CsZnSbTeSe2 (Cmc21, no. 36)
functional: DFT (r2SCAN)
magnetization M: 0.00 μ_B/atom